{"formula": "layered hexagonal (held flat) GaN with Mg on 16.7% of the cation sites and Ti on 16.7% of the cation sites", "case": "clamped to the wurtzite phase's (0001) plane at +2% biaxial strain, one quasi-random Ga32Mg8Ti8N48 cell", "xc": "DFT-r2SCAN", "remark": "not checked against measurements", "unit-cell parameter a [Å]": 3.300, "lattice constant c [Å]": 4.685}
{"formula": "perovskite SrZrO3 with 1 Mg and 2 Ta both substituting for Zr per 8 formula units", "case": "minimum-energy configuration among those sampled, fully optimized, P-1 symmetry, a ≤ b ≤ c in pseudocubic notation", "xc": "DFT-PBEsol", "remark": "not checked against measurements", "cell parameter a [Å]": 4.048, "b [Å]": 4.051, "lattice parameter c [Å]": 4.059, "V/Z [Å³]": 66.55, "avg. ∠M–X–M (X = anion linking MX₆ octahedra) [deg]": 157.6, "maximum absolute deviation of the lattice angles α, β, γ from 90° [deg]": 0.3}
{"formula": "Sc-doped wurtzite ZnO with Sc on 12.5% of cation sites and charge-compensating vacancies on 6.25% of cation sites", "case": "fully relaxed, single Zn39Sc6O48 SQS", "xc": "DFT (LDA)", "unit-cell parameter a [Å]": 3.236, "lattice constant c [Å]": 5.058}
{"formula": "layered hexagonal (held flat) GaN with Zn on 16.7% of the cation sites and Si on 16.7% of the cation sites", "case": "clamped to the wurtzite phase's (0001) plane at +2% biaxial strain, one quasi-random Ga32Zn8Si8N48 cell", "xc": "DFT-PBEsol", "remark": "not checked against measurements", "unit-cell parameter a [Å]": 3.216, "lattice constant c [Å]": 4.813}
{"formula": "polar Pca2₁ ZrO2 with cation-site Y and anion-site Cl fractions of 3.12% and 1.56% respectively", "case": "fully relaxed, single Zr31YO63Cl SQS", "xc": "DFT-HSE06", "remark": "not checked against measurements", "unit-cell parameter a [Å]": 5.293, "lattice parameter b [Å]": 5.084, "lattice constant c [Å]": 5.104}
{"formula": "layered hexagonal Al0.75Sc0.25N co-doped with 8.33 cat% Ca and 8.33 cat% Hf, held flat", "case": "fully relaxed, single Al28Sc12Hf4Ca4N48 SQS", "xc": "DFT-PBEsol", "remark": "not checked against measurements", "unit-cell parameter a [Å]": 3.494, "lattice constant c [Å]": 4.353}
{"formula": "polar Pca2₁ ZrO2 with cation-site Sc and anion-site H fractions of 3.12% and 1.56% respectively", "case": "fully relaxed, single Zr31ScO63H SQS", "xc": "DFT-PBEsol", "remark": "not checked against measurements", "unit-cell parameter a [Å]": 5.251, "lattice parameter b [Å]": 5.049, "lattice constant c [Å]": 5.072}
{"formula": "BaTiO3–BaZrO3 perovskite superlattice with (001) orientation", "case": "1 and 1 cation planes in turn, stress-free, space group Amm2, pseudocubic axes a ≤ b", "xc": "DFT-PBEsol", "remark": "not checked against measurements; its symmetry isn't settled", "cell parameter a [Å]": 4.138, "b [Å]": 4.138, "lattice parameter c [Å]": 4.032, "V/Z [Å³]": 69.05, "avg. ∠M–X–M (X = anion linking MX₆ octahedra) [deg]": 173.6, "maximum absolute deviation of the lattice angles α, β, γ from 90° [deg]": 0.4}
{"formula": "rock-salt ZnO doped with 4.17 at.% Mn (cation basis)", "case": "fully relaxed, single Zn46Mn2O48 SQS", "xc": "DFT (LDA)", "remark": "not checked against measurements", "unit-cell parameter a [Å]": 4.218}
{"formula": "sphalerite-structure GaN:(Li,Ta) with 16.7 at.% Li and 16.7 at.% Ta relative to all cations", "case": "fully relaxed, single Ga32Li8Ta8N48 SQS", "xc": "r2SCAN+rVV10", "remark": "not checked against measurements", "unit-cell parameter a [Å]": 4.557}
{"formula": "AlN constrained to the flat-layered hexagonal structure and containing 12.5% Ca on a cation basis plus compensating V_N on 4.17% of the N sublattice", "case": "fully relaxed, single Al42Ca6N46 SQS", "xc": "DFT (LDA)", "remark": "not checked against measurements", "unit-cell parameter a [Å]": 3.338, "lattice constant c [Å]": 4.226}
{"formula": "perovskite cell of 8 BaTiO3 units with co-substitution of 2 Ba by Sr and 2 Ti by Hf", "case": "Cm (No. 8), single SQS cell at zero stress, a ≤ b ≤ c in the pseudocubic setting", "xc": "DFT-PBEsol", "remark": "not checked against measurements", "cell parameter a [Å]": 3.997, "b [Å]": 3.997, "lattice parameter c [Å]": 4.074, "V/Z [Å³]": 65.07, "avg. ∠M–X–M (X = anion linking MX₆ octahedra) [deg]": 172.9, "maximum absolute deviation of the lattice angles α, β, γ from 90° [deg]": 0.2}
{"formula": "held-flat layered hexagonal Al0.67Sc0.33N with As on the anion site at 4.17% occupancy", "case": "fully relaxed, single Al32Sc16N46As2 SQS", "xc": "DFT-r2SCAN", "remark": "not checked against measurements", "unit-cell parameter a [Å]": 3.488, "lattice constant c [Å]": 4.294}
{"formula": "perovskite-phase SrZrO3 with 1 zinc substituted for zirconium and 1 oxygen vacancy for every 8 formula units", "case": "most stable configuration found, fully relaxed, P1 symmetry, pseudocubic a ≤ b ≤ c", "xc": "DFT-PBEsol", "remark": "not checked against measurements", "cell parameter a [Å]": 4.076, "b [Å]": 4.077, "lattice parameter c [Å]": 4.082, "V/Z [Å³]": 67.84, "avg. ∠M–X–M (X = anion linking MX₆ octahedra) [deg]": 155.6, "maximum absolute deviation of the lattice angles α, β, γ from 90° [deg]": 0.4}
{"formula": "perovskite CaTiO3 with 1 W for Ti and 1 Ca vacancy in 8 formula units", "case": "lowest arrangement found, stress-free, space group P1, pseudocubic axes a ≤ b ≤ c", "xc": "DFT-PBEsol", "remark": "not checked against measurements", "cell parameter a [Å]": 3.804, "b [Å]": 3.807, "lattice parameter c [Å]": 3.813, "V/Z [Å³]": 55.20}
{"formula": "zinc blende AlN with B on 4.17% of the cation sites and La on 4.17% of the cation sites", "case": "stress-free, one quasi-random Al44B2La2N48 cell", "xc": "DFT-PBEsol", "remark": "not checked against measurements", "unit-cell parameter a [Å]": 4.394}
{"formula": "layered hexagonal phase of ZnS with a cadmium cation fraction of 33.3%, constrained to stay flat", "case": "fully relaxed, single Zn32Cd16S48 SQS", "xc": "DFT (LDA)", "remark": "not checked against measurements", "unit-cell parameter a [Å]": 4.040, "lattice constant c [Å]": 5.634}
{"formula": "sphalerite-structure Al0.67Sc0.33N:(Ca,Si) with 8.33 at.% Ca and 8.33 at.% Si relative to all cations", "case": "fully relaxed, single Al24Sc16Si4Ca4N48 SQS", "xc": "DFT-r2SCAN", "remark": "not checked against measurements", "unit-cell parameter a [Å]": 4.587}
{"formula": "Mn-doped wurtzite ZnO with Mn on 25% of cation sites", "case": "fully relaxed, single Zn36Mn12O48 SQS", "xc": "r2SCAN+rVV10", "remark": "not checked against measurements; an electronic state is unsure", "unit-cell parameter a [Å]": 3.261, "lattice constant c [Å]": 5.238}
{"formula": "layered hexagonal AlN co-doped with 12.5 cat% Ga and 12.5 cat% Gd, held flat", "case": "fully relaxed, single Al36Ga6Gd6N48 SQS", "xc": "DFT-PBEsol", "remark": "not checked against measurements", "unit-cell parameter a [Å]": 3.401, "lattice constant c [Å]": 4.355}
{"formula": "BaTiO3–CaTiO3 perovskite superlattice with (111) orientation", "case": "3 cation planes alternating with 1, at zero stress, P1 space group, pseudo-cubic axes ordered a ≤ b ≤ c", "xc": "r2SCAN+rVV10", "remark": "not checked against measurements", "cell parameter a [Å]": 3.930, "b [Å]": 3.937, "lattice parameter c [Å]": 4.053, "V/Z [Å³]": 62.71, "avg. ∠M–X–M (X = anion linking MX₆ octahedra) [deg]": 171.4, "maximum absolute deviation of the lattice angles α, β, γ from 90° [deg]": 0.2}
{"formula": "rock salt ZnO with Se on 2.08% of the anion sites", "case": "Zn48O47Se cell at its equilibrium lattice parameters", "xc": "DFT (LDA)", "remark": "not checked against measurements", "unit-cell parameter a [Å]": 4.239}
{"formula": "rock-salt MgO:Ga,Li with 2 Ga_Mg and 2 Li_Mg in 16 formula units", "case": "minimum-energy configuration among those sampled, fully optimized, P4/mmm symmetry, a ≤ b ≤ c in pseudocubic notation", "xc": "r2SCAN+rVV10", "remark": "not checked against measurements", "cell parameter a [Å]": 4.163, "b [Å]": 4.178, "lattice parameter c [Å]": 4.178, "V/Z [Å³]": 18.16}
{"formula": "zincblende GaN with 16.7% Sb cation substitution", "case": "fully relaxed, single Ga40Sb8N48 SQS", "xc": "DFT-PBEsol", "remark": "not checked against measurements", "unit-cell parameter a [Å]": 4.604}